Simulation summary

1. amorphous indium gallium zinc oxide with an atomic ratio of In:Ga:Zn = 2:1:1, O atom (bonded to 1 In and 2 Ga at 1.83 to 2.12 Å), defect-free, melt-quenched sample 2: DFT-r2SCAN (remark: such values missed their lab check; a learned potential made the glass) oxygen-17 quadrupolar coupling C_Q 3.87 MHz, quadrupolar asymmetry parameter ηQ 0.64
2. a-InGaZnO4 at a low density of 5.24 g/cm³, O atom (bonded to 2 In, 1 Ga and 1 Zn; 3.17 Å from the defect) (the lower in coupling of 2 such) at an O vacancy (charge +2; the missing O was bonded to 2 Ga and 1 Zn; nearest metals Zn at 2.3 Å, Ga at 2.5 Å, Ga at 2.7 Å, In at 3.3 Å and Ga at 3.8 Å): HSE06 on r2SCAN geometries (remark: such values missed their lab check; a learned potential made the glass; includes a lasting rearrangement of the glass) oxygen-17 quadrupolar coupling C_Q -3.36 MHz